Simulation summary

Calculations on alpha-CaF₂ (+2.25% shear strain between [001] and [110]) with revPBE yield a me* of 0.56 m0.

Calculations on the scandium indium aluminum nitride Sc₂In₂Al₃N₇ (R3m, No. 160) (+3% biaxial strain in the (0001) plane) with LDA yield a me* of 0.52 m0.

With PBE+D3(BJ), we obtain for ordered MoS₀.₂₅Se₁.₇₅ (Pm, No. 6) (+3% biaxial strain in the (001) plane) a me* of 0.69 m0.

Calculations on GeSiC2 (R3m) with optB88-vdW yield a me* of 0.32 m0.

With PBE+D3(BJ), we obtain for ordered Mo₀.₇₅W₀.₂₅Se₂ (Pmm2, No. 25) (+1.5% biaxial strain in the (010) plane) (remark: doubtful) a me* of 0.85 m0.

Calculations on In4Ga4P5As3 (Cm) (+0.8% uniaxial strain along [010]) with PBE+D3(BJ) yield a me* of 0.05 m0.

With GGA-PBE, we obtain for Cs2 Ge1 I6 Pb1 (Fm3̄m, No. 225) a me* of 0.11 m0.

With GGA-PBEsol, we obtain for Cd1 Cu4 Mg1 Se8 Si2 (Pm, No. 6) (+1% biaxial strain in the (001) plane) a me* of 0.09 m0.

With GGA-PBEsol, we obtain for Na6O2BrI (P4/mmm) a me* of 0.28 m0.

With AM05, we obtain for ordered In₀.₈Al₀.₂P (Imm2, No. 44) a me* of 0.08 m0.

With GGA-PBE, we obtain for the lutetium niobium oxide LuNbO₄ (Cmmm, No. 65) (on the lattice of LaNbO4) a me* of 1.02 m0.

Calculations on Al1 Cd1 Ga3 Mg1 O8 (R3m, No. 160) with GGA-PBEsol yield a me* of 0.26 m0.